DFT results

r2SCAN+D3(BJ) gives a 2D sheet of monoclinic gold(I) iodide (space group C2/m) (1L) a hole eff. mass (directional harmonic avg.) of 0.391 m_0.

GGA-PBEsol predicts that Fe_Co in hexagonal intermetallic SrCo₂Al₉ (space group P6/mmm) (1 of 4 replaced) has an energy of substitution of 0.51 eV.